Within SCAN+rVV10, La₂YGa in P4/mmm, #123 is found to have an average v_F of 3.261 10⁵ m/s.
Within BEEF-vdW, Ba₃La in Pm3̄m, #221 is found to have an average v_F of 2.648 10⁵ m/s.
CdNbPt₂ in P4/mmm, #123 was studied in DFT (r2SCAN) (remark: doubtful), where its average v_F equals 6.500 10⁵ m/s.
Zn2AgGa in P4/mmm was studied in DFT (PBEsol) (remark: doubtful), where its average v_F equals 10.71 10⁵ m/s.
Within DFT (LDA), TiS in P6₃/mmc, #194 (under biaxial strain of -2.4% in the (101̄0) plane, other dimensions fixed) is found to have an average v_F of 2.990 10⁵ m/s, an E_strained − E_unstrained of 21.72 meV/atom and an average in-plane stress (tensile positive) of -11.10 GPa.
AgPd2Sn in P4mm was studied in hybrid DFT (HSE06) (remark: doubtful), where its average v_F equals 7.847 10⁵ m/s.
Within hybrid DFT (HSE06), ω-Ti (+2.4% uniaxial deformation along [11̄00]) is found to have an average v_F of 2.153 10⁵ m/s, an E_strained − E_unstrained of 5.266 meV/atom and a tension-positive uniaxial stress of 4.431 GPa.
Within r2SCAN-L, Ti₂C in P3̄m1, #164 (remark: doubtful) is found to have an average v_F of 2.475 10⁵ m/s.
Within DFT (LDA), In2SnPb in I-4m2 (remark: doubtful) is found to have an average v_F of 10.08 10⁵ m/s.
Nb₂CrRu in Fm3̄m, #225 was studied in r2SCAN-L (remark: doubtful), where its average v_F equals 3.646 10⁵ m/s.
Sc₂TeS in R3m, #160 was studied in DFT (PBEsol), where its average v_F equals 2.984 10⁵ m/s, its modulus of rigidity (Hill average) equals 57.74 GPa, its Hill-averaged Young's modulus equals 142.6 GPa, its C11 equals 151.5 GPa, its C12 equals 45.67 GPa and its C13 equals 61.72 GPa.
SnAgGe in F4̄3m, #216 was studied in DFT (LDA) (remark: doubtful), where its average v_F equals 9.098 10⁵ m/s.
ScIn₂Al in P4/mmm, #123 was studied in rVV10 (remark: doubtful), where its average v_F equals 5.550 10⁵ m/s.
Within SCAN+rVV10, ZrZnAl₂ in P4/mmm, #123 (remark: doubtful) is found to have an average v_F of 8.468 10⁵ m/s.
AgCu₂ in I4/mmm, #139 was studied in r2SCAN+rVV10 (remark: doubtful), where its average v_F equals 10.11 10⁵ m/s.
InSnSb in P3m1 (on the lattice of AuSnSb) was studied in WC (remark: doubtful), where its average v_F equals 9.607 10⁵ m/s.
PtSb₂ in Fm3̄m, #225 was studied in DFT (r2SCAN) (remark: doubtful), where its average v_F equals 7.350 10⁵ m/s.
Within DFT (r2SCAN), HfMg in P4/nmm, #129 (using the HfCd cell parameters) (remark: doubtful) is found to have an average v_F of 4.456 10⁵ m/s.
Within AM05, Sc₂MgZn in P4/mmm, #123 (remark: doubtful) is found to have an average v_F of 2.014 10⁵ m/s.
Pd2In in R3m was studied in BEEF-vdW (remark: doubtful), where its average v_F equals 6.037 10⁵ m/s.
Rh₂CuV in Fm3̄m, #225 was studied in PBEsol+SOC, where its average v_F equals 2.502 10⁵ m/s.
Within AM05, W₂RuNi in Pmm2, #25 (+1% uniaxial deformation along [001]) is found to have an average v_F of 3.515 10⁵ m/s, an E_strained − E_unstrained of 1.406 meV/atom and a tension-positive uniaxial stress of 3.427 GPa.
Within r2SCAN+rVV10, Ba₂CoGa in R3m, #160 (-0.5% uniaxial deformation along [112̄0]) (remark: doubtful) is found to have an average v_F of 1.960 10⁵ m/s.
YRhC2 in Amm2 was studied in DFT (r2SCAN) (remark: doubtful), where its average v_F equals 3.696 10⁵ m/s.